Calculated properties

| crystal | system | method | remark | result |
|---|---|---|---|---|
| *CH3CH2C(O)CHCHCHCH → *CH3CHC(O)CHCHCHCH + *H over Rh(111) | - | harmonic transition-state theory on RPBE//rev-vdW-DF2 | - | log10 of the forward rate constant in s⁻¹ (200 °C) 7.8; log10 of the forward rate constant in s⁻¹ (300 °C) 8.7; log10 of the forward rate constant in s⁻¹ (400 °C) 9.3; log10 of the backward rate constant in s⁻¹ (300 °C, per site at unit coverages) 7.2 |
| the reaction MoNI* + H* → MoN* + HI* on Mo/N-terminated β-Mo2N(001) | - | harmonic transition-state theory on r²SCAN+rVV10//rev-vdW-DF2 | the same calculation in rev-vdW-DF2 missed its lab check on barriers; only an estimate, as no saddle converged | log10 of the forward rate constant in s⁻¹ (200 °C, per site at unit coverages) -16.1; log10 of the forward rate constant in s⁻¹ (300 °C, per site at unit coverages) -11.0; log10 of the forward rate constant in s⁻¹ (400 °C, per site at unit coverages) -7.5; log10 of the backward rate constant in s⁻¹ (300 °C, per site at unit coverages) 12.4 |
| reaction SiOCH(CH2N(CH3)2)(CH3)* → dmap* + Si* on Ni(111) | dmap: 1-dimethylamino-2-propoxide | harmonic transition-state theory on RPBE//rev-vdW-DF2 | - | log10 of the forward rate constant in s⁻¹ (200 °C) -2.2; log10 of the forward rate constant in s⁻¹ (300 °C) 0.4; log10 of the forward rate constant in s⁻¹ (400 °C) 2.3; log10 of the backward rate constant in s⁻¹ (300 °C, per site at unit coverages) 7.4 |
| elementary step Ti(HBr)(NH2)Br3* → Ti(NH2)Br3* + HBr* on TiN(100) with mixed N/Ti termination | - | harmonic transition-state theory on rev-vdW-DF2 | this method missed its lab check on barriers; a bond is so stretched that an adsorbate may be little more than its pieces; freeing the products takes more than this barrier; only an estimate, as no saddle converged; a reactant or product has no intact minimum | log10 of the forward rate constant in s⁻¹ (200 °C) 11.6; log10 of the forward rate constant in s⁻¹ (300 °C) 11.7; log10 of the forward rate constant in s⁻¹ (400 °C) 11.7 |
| reaction Ir(acac)2* → Ir(CH3C(O)CHC(CH2)O)(acac)* + H* on Si-terminated IrSi(011) (axes b < a < c) | acac: acetylacetonate | harmonic transition-state theory on RPBE//rev-vdW-DF2 | - | log10 of the forward rate constant in s⁻¹ (200 °C) 5.3; log10 of the forward rate constant in s⁻¹ (300 °C) 6.4; log10 of the forward rate constant in s⁻¹ (400 °C) 7.2; log10 of the backward rate constant in s⁻¹ (300 °C, per site at unit coverages) 12.1 |
| SiH* → H* + Si* on Si-terminated tetragonal WSi2(112) | - | harmonic transition-state theory on r²SCAN+rVV10//rev-vdW-DF2 | the same calculation in rev-vdW-DF2 missed its lab check on barriers | log10 of the forward rate constant in s⁻¹ (200 °C) 8.4; log10 of the forward rate constant in s⁻¹ (300 °C) 9.3; log10 of the forward rate constant in s⁻¹ (400 °C) 9.8; log10 of the backward rate constant in s⁻¹ (300 °C, per site at unit coverages) 5.5 |
| the reaction CH3C(CH2)CH2* + O* → CH3C(CH)CH2* + OH* on W(110) | - | harmonic transition-state theory on optB88-vdW//rev-vdW-DF2 | the same calculation in rev-vdW-DF2 missed its lab check on barriers | log10 of the forward rate constant in s⁻¹ (200 °C, per site at unit coverages) -1.2; log10 of the forward rate constant in s⁻¹ (300 °C, per site at unit coverages) 1.3; log10 of the forward rate constant in s⁻¹ (400 °C, per site at unit coverages) 3.1; log10 of the backward rate constant in s⁻¹ (300 °C, per site at unit coverages) 8.2 |
| reaction MoF6* + Si* → MoF5* + SiF* on Si-terminated Mo3Si(110) | - | harmonic transition-state theory on rev-vdW-DF2 | this method missed its lab check on barriers | log10 of the forward rate constant in s⁻¹ (200 °C, per site at unit coverages) 4.2; log10 of the forward rate constant in s⁻¹ (300 °C, per site at unit coverages) 5.5; log10 of the forward rate constant in s⁻¹ (400 °C, per site at unit coverages) 6.5; log10 of the backward rate constant in s⁻¹ (300 °C, per site at unit coverages) -3.3 |
| the reaction CCHCH(O)CHCC* + O* → CCHCH(O)CCC* + OH* on Ru(10-11) | - | harmonic transition-state theory on RPBE//rev-vdW-DF2 | the barrier may be too low, as DFT didn't follow the whole path | log10 of the forward rate constant in s⁻¹ (200 °C, per site at unit coverages) -4.4; log10 of the forward rate constant in s⁻¹ (300 °C, per site at unit coverages) -1.2; log10 of the forward rate constant in s⁻¹ (400 °C, per site at unit coverages) 1.0; log10 of the backward rate constant in s⁻¹ (300 °C, per site at unit coverages) 5.3 |
| surface reaction Al(CH3)2Cl(ads) + RhCl(CO)2(ads) → Al(CH3)2Cl2(ads) + Rh(CO)2(ads) on Al/Rh-terminated RhAl(110) | - | harmonic transition-state theory on RPBE//rev-vdW-DF2 | close to its periodic image, so may depend on the cell's size; only an estimate, as no saddle converged; further bonds break past the saddle | log10 of the forward rate constant in s⁻¹ (200 °C, per site at unit coverages) 4.0; log10 of the forward rate constant in s⁻¹ (300 °C, per site at unit coverages) 5.5; log10 of the forward rate constant in s⁻¹ (400 °C, per site at unit coverages) 6.5; log10 of the backward rate constant in s⁻¹ (300 °C, per site at unit coverages) -0.9 |
| reaction Ni(CO)4* → Ni(CO)3* + CO* on Al/Ni-terminated NiAl(110) precovered with 2.1 C2H5 per nm² | in-plane cell area 0.94 nm² | harmonic transition-state theory on r²SCAN+rVV10//rev-vdW-DF2 | the same calculation in rev-vdW-DF2 missed its lab check on clean surfaces' barriers; an adsorbed state may be short-lived; no saddle was found on the path; may be too fast, as any rise to the separated fragments isn't counted | log10 of the forward rate constant in s⁻¹ (200 °C) 13.0; log10 of the forward rate constant in s⁻¹ (300 °C) 13.1; log10 of the forward rate constant in s⁻¹ (400 °C) 13.1 |
| splitting of COOH* into CO* and OH* on the Al3Ti(110) surface with aluminum as the outermost layer | - | harmonic transition-state theory on rev-vdW-DF2 | this method missed its lab check on barriers | log10 of the forward rate constant in s⁻¹ (200 °C) 10.3; log10 of the forward rate constant in s⁻¹ (300 °C) 10.7; log10 of the forward rate constant in s⁻¹ (400 °C) 11.0; log10 of the backward rate constant in s⁻¹ (300 °C, per site at unit coverages) -1.3 |